DFT results

tetragonal MgLa₂Al (110) (space group P4/mmm), 5.3 Å thick film by HSE06 -> WF 3.26 eV
monoclinic NbW₃S₈ (space group Pm), freestanding sheet, layer count 2 by r2SCAN -> WF 5.93 eV
hexagonal GdCd₂ (112̄0) (space group P6/mmm), 7.4 Å thick film by HSE06 -> WF 3.98 eV
orthorhombic TaNbNi (100) (space group Fddd), 3.8 Å thick film by r²SCAN+SOC -> WF 4.35 eV
ordered SnS₁.₅Se₀.₅, I_{Se} defect in a sheet, substitution level 1/6 by r2SCAN (remark: doubtful) -> WF 5.05 eV
hexagonal TiPdAl (101̄0) (space group P6₃/mmc), 3.8 Å thick film by PBEsol -> WF 4.64 eV
CaGa3Al (space group I4mm), (100) surface, 10.8 Å film by LDA+SOC -> WF 4.09 eV
hexagonal Sc₆IrSb₂ (101̄0) (space group P6̄2m), 6.6 Å thick film by r2SCAN -> WF 3.26 eV